First-principles data

solid Zr(C7H7)(C5H5) (C7H7 has SMILES C1=CC=C[CH-]C=C1) (molecular solid, orthorhombic Pnma, 4 formula units per unit cell) was studied in rev-vdW-DF2 (remark: this method missed its lab check on differences between like compounds; melting and decomposition are ignored; this method overstates metal-organics' vapor pressures, on average over tenfold; a very soft mode may overstate the entropy and pressure; this functional's sublimation energies depend on the pseudopotentials), where its decimal logarithm of the saturated vapour pressure in Pa at 25 °C equals -2.6, its decimal logarithm of the saturated vapour pressure in Pa at 75 °C equals 0.0, its decimal logarithm of the saturated vapour pressure in Pa at 125 °C equals 1.8, its decimal logarithm of the saturated vapour pressure in Pa at 175 °C equals 3.3 and its T_sub at a vapor pressure of 1 Torr equals 407 K.
Within optB88-vdW//rev-vdW-DF2, surface decomposition of CH3N* to CH3* + N* on the Si termination of CoSi2(111) (remark: the same calculation in rev-vdW-DF2 missed its lab check; the surface itself rearranges) is found to have an activation energy from the adsorbed reactant of 2.23 eV.
An O atom (neighbours Ga at 1.85 Å (which has 4 O), Ga at 1.96 Å (5 O), Zn at 2.08 Å (5 O), In at 2.19 Å (5 O)) in a-In–Ga–Zn–O with cation ratio In:Ga:Zn = 1:2:1 (no defects, quench #2) was studied in r²SCAN (remark: not checked against measurements; a learned potential made the glass), where its O 1s binding energy shift in the initial-state approximation, relative to the O mean in the pristine film equals 0.23 eV.
Within r2SCAN+rVV10, the reaction B2H6 → B2H5* + H* (opening one of the surface's Si-Si bonds) on dimerized Si(100)-(2×1) surface saturated with one H atom per dimer atom (1.18 nm² supercell) (remark: not checked against measurements) is found to have a reaction energy to the adsorbed products, relative to the separated reactants of 0.62 eV.
Within r²SCAN, a threefold-coordinated C atom with one dangling bond and three Si neighbours, near the interface between SiO2 and the polar (0001) and (000-1) faces of 4H-SiC (model no. 3) (0.8 Å into the 4H-SiC from interface 2, the C face, (000-1), of 4H-SiC against SiO2, total charge 0, reaction: C• + H2 → C-H + H) (remark: one path at one site in one model; the same calculation in HSE06 missed its lab check) is found to have an E_a (forward) of 0.62 eV, an E_TS − E_FS of 0.47 eV and a ΔE = E_final − E_initial of 0.14 eV.
Within HSE06 on r2SCAN geometries, an O atom (bonded to 1 In and 3 Ga; 3.70 Å from the defect) at interstitial H (charge -1; as H on metal; nearest metals Ga at 1.7 Å, Zn at 1.8 Å, Ga at 2.5 Å, In at 2.9 Å and In at 3.2 Å) in amorphous InGaZnO4 quenched at 3 K/ps (remark: such values missed their lab check; a learned potential made the glass; usually not the lowest form at this charge) is found to have a ¹⁷O NMR quadrupolar coupling parameter C_Q of 2.56 MHz.
Within HISS, near-interfacial V_O defect containing 2 added H atoms, a-HfO2 on a-In2O3 (within non-crystalline HfO2, 5.4 Å from interface no. 1) (remark: one site in one model; one charge is only metastable; the same calculation in HSE06 missed its lab check) is found to have a thermodynamic charge-state transition energy (+2/+1) measured from the valence band top of amorphous In2O3 of 5.38 eV and a thermodynamic charge-state transition energy (+2/0) measured from the valence band top of amorphous In2O3 of 3.63 eV.
Within PBEsol on HSE06 geometries, a titanium monovacancy in anatase titanium(IV) oxide (charge -1, spin 1/2, about Cs symmetry, nucleus: O with 1 O at 1.31 Å and 2 Ti at 2.01 to 2.23 Å, 1.31 Å from the atom with the most spin) (remark: this charge is never the stable one; the state is in doubt) is found to have a ¹⁷O Fermi contact term of -18.0 MHz, a uniaxial hyperfine constant b of the oxygen-17 nucleus (A∥ = a + 2b) of -72.1 MHz, a ¹⁷O quadrupole coupling constant of -12.2 MHz and a spin density integrated over the atom's Voronoi cell of 0.419 electrons.
Within B2GP-PLYP-D3(BJ)//ωB97X-D3(BJ), the gas-phase dissociative ionization e⁻ + ScH(vinyl)2 → ScH(vinyl)⁺ + C2H3 + 2 e⁻ (remark: not checked against measurements) is found to have a thermochemical threshold at 0 K of 9.70 eV.
A Hf atom (in C6H18HfN3; bonded to 3 N, and to 2 N of the surface) of the adsorbed product of the step N-H* + Hf(NMe2)4 → N-Hf(NMe2)3* + HNMe2 on β-Si3N4 (10-10) with surface densities of 4.5 nm⁻² for NH2 and 4.5 nm⁻² for NH (θ = 0.76 nm⁻²) was studied in r2SCAN+rVV10 (remark: the product may have lower forms), where its shortest Hf–N bond equals 2.04 Å, its largest bonded Hf–N distance equals 2.08 Å, its shortest Hf–N bond length to the surface equals 2.13 Å, its length of the longest bond from hafnium to surface nitrogen equals 2.37 Å and its z − z(top heavy atom of the adsorbate-free surface) equals 1.3 Å.
Within r²SCAN, a Zn atom (bonded to 4 O at 1.90 to 2.05 Å) (the lower in coupling of 2 such) in amorphous In-Zn-O with In:Zn = 1:3 (no defects, quench #3) (remark: such values missed their lab check; a learned potential made the glass) is found to have a QCC C_Q for Zn-67 of -26.5 MHz and an electric field gradient asymmetry parameter of 0.32.
the reaction Ni(dmap)* → Ni(CH3N(CH2)CH2CH(CH3)O)* + H* on Ni(111) (dmap: 1-dimethylamino-2-propoxide) was studied in rev-vdW-DF2 (remark: this method missed its lab check), where its activation energy from the adsorbed reactant equals 1.22 eV.
Ti migration by the interstitial mechanism in MoSi2 (I4/mmm) was studied in r²SCAN (remark: not checked against measurements), where its migration barrier within the (001) plane equals 1.23 eV and its barrier to long-range 3D migration equals 3.23 eV.
Within PBEsol + transition-state theory with r2SCAN vibrations, CuAl (C2/m) (0.2 at.% excess Cu, cell with β = 125°) (remark: the same calculation in r2SCAN missed its lab check on diffusion in compounds; leaves out a mechanism that could be faster; a lower path may exist) is found to have a -d ln D/d(1/k_BT) at 300 °C, D being the net-transport (not tracer) diffusivity of Cu along a of 1.89 eV, a log10 D_Cu (cm²/s) at 100 °C, ∥ a, net transport, not tracer of -25.5, a log10 D_Cu (cm²/s) at 300 °C, ∥ a, net transport, not tracer of -16.5 and a log10 D_Cu (cm²/s) at 400 °C, ∥ a, net transport, not tracer of -14.0.
An In atom (neighbours O at 2.12, 2.19, 2.26 and 2.39 Å; H at 2.16 Å; nearest metal Ga at 2.95 Å; 2.16 Å from the defect) with the most spin in its sphere at an O vacancy holding one H (charge 0; as H on metal; the missing O was bonded to 1 In, 1 Ga and 1 Zn; nearest metals Zn at 1.9 Å, In at 2.2 Å, Ga at 2.9 Å, Zn at 3.3 Å and Zn at 3.7 Å) in a-In–Ga–Zn–O with cation ratio In:Ga:Zn = 1:3:2 was studied in LAK on r2SCAN geometries (remark: not checked against measurements; a learned potential made the glass; the isotropic part lacks core polarization; this form is never the stable one in HSE06), where its Fermi contact term for ¹¹⁵In equals 2660 MHz, its smallest-magnitude principal value of the ¹¹⁵In hyperfine tensor equals 2580 MHz, its ¹¹⁵In A-tensor principal value (middle by absolute value) equals 2581 MHz and its ¹¹⁵In A-tensor principal value (largest by absolute value) equals 2820 MHz.
Within a collision-limit estimate on ωB97M(2)//PBE0-D3(BJ), the gas-phase reaction SnMe3(OEt) → SnMe3 + OEt (remark: not checked against measurements) is found to have an upper bound on log10(k∞/s⁻¹) at 200 °C of -19.2, an upper bound on log10(k∞/s⁻¹) at 300 °C of -12.4 and an upper bound on log10(k∞/s⁻¹) at 400 °C of -7.7.